{"compound": "HfZrMoN3", "space_group": "No. 186", "system": "neutral Zr_Mo center, 48-atom cell, from the pure elements", "method": "PET-OMat-S (machine-learned potential)", "formation energy [eV]": -3.99}
{"compound": "Hf2ZrIrAu2Al3", "space_group": "No. 38", "method": "hybrid DFT (HSE06)", "near-Fermi-level density of states (DOS, window half-width ≈ 0.2 eV) [states/eV per atom]": 0.379}
{"compound": "NaLiWO4", "space_group": "R3", "method": "DFT (r2SCAN)", "average electron effective mass [mₑ]": 0.75}
{"compound": "Si5Ge3SnC", "space_group": "No. 8", "method": "DFT (PBEsol)", "near-Fermi-level density of states (DOS, window half-width ≈ 0.4 eV) [states/eV per atom]": 0.087, "energy of mixing ΔE_mix (reference states: Si5Ge3Sn2 and Si5Ge3C2, both in space group Cm) [meV atom⁻¹]": 85.49}
{"compound": "In3Ga2PSb4", "space_group": "No. 160", "method": "MACE-MPA-0 (machine-learned potential)", "compression modulus [GPa]": 45}
{"compound": "Ca2Pt4CuSi3", "space_group": "No. 115", "system": "neutral Cu_Pt center (site 3 of 3), 30-atom cell, from the pure elements", "method": "r2SCAN+SOC", "remark": "doubtful: it includes the strain energy of another functional's geometry", "formation energy [eV]": 1.45}
{"compound": "Ge3Sn3Si2", "space_group": "No. 8", "method": "DFT (PBEsol)", "volume [Å³/atom]": 26.1}
{"compound": "Tl2MnBr6", "space_group": "No. 225", "method": "GW (G0W0 from r2SCAN)", "calculated band gap E_g [eV]": 1.74}
{"compound": "Ag2SiTe3", "space_group": "No. 8", "method": "PET-MAD-S 1.6 (machine-learned potential)", "volume [Å³/atom]": 30.6}
{"compound": "Zn4Al", "system": "(10-11)-cut slab, about 10 Å thick ({733} on the underlying cubic axes), with Li for the outermost Zn", "method": "DFT (PBEsol)", "calculated band gap E_g [eV]": 0.00}
{"compound": "Ta2WMn", "space_group": "No. 51", "method": "r2SCAN+rVV10", "formation energy per atom [eV atom⁻¹]": -0.08}
{"compound": "Co3NiAl3 (11-20) surface", "space_group": "No. 160", "system": "5.3 Å film", "method": "DFT (PBEsol)", "surface energy γ [J m⁻²]": 1.93}
{"compound": "Ag2TeI4 (100) surface", "space_group": "No. 87", "system": "8.0 Å film", "method": "DFT (LDA)", "CBM depth below vacuum [eV]": 4.91}
{"compound": "V3Rh7", "system": "(100)-cut slab, about 13 Å thick ({110} on the underlying cubic axes)", "method": "BEEF-vdW", "near-Fermi-level density of states (DOS, window half-width ≈ 0.2 eV) [states/eV per atom]": 0.981}
{"compound": "CsKPdH2 (110) surface", "space_group": "No. 107", "system": "12.0 Å film", "method": "WC", "calculated band gap E_g [eV]": 1.33}
{"compound": "Fe5Si (11-20) surface", "space_group": "No. 164", "system": "7.9 Å film", "method": "HSE12s", "remark": "doubtful: it includes the strain energy of another functional's geometry", "surface energy γ [J m⁻²]": 1.68}
{"compound": "BaSrSnO4", "space_group": "No. 36", "method": "DFT (LDA)", "remark": "doubtful: it includes the strain energy of another functional's geometry", "formation energy per atom [eV atom⁻¹]": -2.87}
{"compound": "LiLa2FeO6", "space_group": "No. 148", "system": "Y_La center, 1 in 8", "method": "DFT (PBEsol)", "remark": "not the ground state", "substitutional energy [eV]": 0.36}
{"compound": "Y2PtSi", "space_group": "Amm2", "system": "(010) surface, 5.9 Å film", "method": "TASK", "vacuum work function [eV]": 3.28}
{"compound": "MgHgS2", "space_group": "No. 122", "system": "neutral V_Mg center, 40-atom cell", "method": "r2SCAN+D3(BJ)", "total magnetization of the cell [Bohr magnetons]": 1.914, "largest on-site spin moment [Bohr magnetons]": 0.222}
{"compound": "Y3PdAuAgIn3", "space_group": "P3", "system": "neutral N interstitial, 27-atom cell", "method": "hybrid DFT (HSE06)", "near-Fermi-level density of states (DOS, window half-width ≈ 0.4 eV) [states/eV per atom]": 0.336}
{"compound": "Ba2CaS3 (100) surface", "space_group": "No. 71", "system": "4.3 Å film", "method": "hybrid DFT (HSE06)", "CBM depth below vacuum [eV]": 1.56}
{"compound": "PtAuGa2", "space_group": "No. 26", "method": "DFT (r2SCAN)", "compression modulus [GPa]": 127}
{"compound": "SrCoNiP2 (100) surface", "space_group": "No. 119", "system": "7.6 Å film", "method": "DFT (PBEsol)", "magnetic moment [μB per atom]": 0.00}